DFT (PBEsol) gives the (110) tetragonal Y$_{2}$PtAl surface [P4/mmm] (7.5 Å slab) a near-Fermi-level density of states (DOS, window half-width ≈ 0.2 eV) of 0.809 states/eV per atom.
hybrid DFT (HSE06) gives the (10$\bar{1}$0) hexagonal Rh$_{3}$Sn surface [P6$_{3}$/mmc] (9.6 Å slab) a work function Φ of 4.71 eV.
DFT (r2SCAN) predicts that Ge substituting for Si (Ge$_{\mathrm{Si}}$) (site 1 of 3) in tetragonal La$_{2}$Pt$_{3}$AgSi$_{4}$ [P$\bar{4}$m2] (doped with 12.5% germanium) has a near-Fermi-level density of states (DOS, window half-width ≈ 0.4 eV) of 0.403 states/eV per atom.
SevenNet-l3i5 (machine-learned potential) predicts that Ti3VN4 [Pm-3m] has a bulk modulus B$_{0}$ of 272 GPa.
PET-MAD-S 1.6+D3(BJ) (machine-learned potential) gives I substituting for Te (site 2 of 2) in In4Te2SeS [R3m] (1 in 8) a substitutional energy of 0.06 eV.
DFT (PBEsol) gives monoclinic ZnHgIn$_{8}$Sb$_{8}$Se$_{2}$ [Cm] a volume of 33.0 A^3/atom.
hybrid DFT (HSE06) gives Sr substituting for Y (Sr$_{\mathrm{Y}}$) in tetragonal Mg$_{3}$La$_{4}$Y [P4/mmm] (1/4 substitution) a near-Fermi-level density of states (DOS, window half-width ≈ 0.4 eV) of 0.952 states/eV per atom.
DFT (PBEsol) gives the (100) tetragonal ScCuOS surface [P4/nmm] (3.6 Å slab) an ionisation energy of 4.52 eV.
DFT (PBEsol) gives the (110) cubic FeRhPdZn surface [F$\bar{4}$3m] (4.2 Å slab) a work function Φ of 4.81 eV.
DFT (r2SCAN) predicts that a neutral Ti vacancy (V$_{\mathrm{Ti}}$) in trigonal Ba$_{3}$Ti$_{2}$MoO$_{9}$ [P$\bar{3}$m1] (simulation box of 30 atoms) has a near-Fermi-level density of states (DOS, window half-width ≈ 0.4 eV) of 0.000 states/eV per atom.
DFT-LDA predicts that Ge substituting for Co (Ge$_{\mathrm{Co}}$) in CsCl-type cobalt aluminide (1/16 substitution) (remark: doubtful: it includes the strain energy of another functional's geometry) has a substitutional energy of 2.93 eV.
DFT (r2SCAN) gives In substituting for Sn (In$_{\mathrm{Sn}}$) in rhombohedral NiSnSb [R$\bar{3}$m] (doped with 12.5% indium) a near-Fermi-level density of states (DOS, window half-width ≈ 0.4 eV) of 0.463 states/eV per atom.
DFT (r2SCAN) predicts that Ge substituting for Nb (Ge$_{\mathrm{Nb}}$) in cubic perovskite BaNbO$_{3}$ [Pm$\bar{3}$m] (doped with 12.5% germanium) has an a of 4.079 angstrom, an average distance from the dopant site to its 6 nearest neighbors of 1.946 angstrom and a per-atom volume change ΔV/V$_{0}$ of -1.546 %.
r2SCAN+SOC predicts that Ge substituting for Si (Ge$_{\mathrm{Si}}$) in hexagonal LaRh$_{6}$Si$_{3}$Sb [P$\bar{6}$m2] (1/9 substitution) has a near-Fermi-level density of states (DOS, window half-width ≈ 0.4 eV) of 0.398 states/eV per atom.
DFT (PBEsol) gives Pb substituting for Sn (Pb$_{\mathrm{Sn}}$) (site 2 of 3) in hexagonal LuMn$_{6}$Sn$_{6}$ [P6/mmm] (1/18 substitution) a near-Fermi-level density of states (DOS, window half-width ≈ 0.4 eV) of 0.585 states/eV per atom, a spin polarization around the Fermi energy of -9.91 %, a total magnetization of the cell of 37.33 μB and a largest atomic spin magnetic moment of 2.276 μB.
DFT (PBEsol) gives the (11$\bar{2}$0) rhombohedral Ti$_{4}$TaRu$_{3}$Cu$_{2}$ surface [R3m] (4.3 Å slab) a near-Fermi-level density of states (DOS, window half-width ≈ 0.2 eV) of 1.103 states/eV per atom.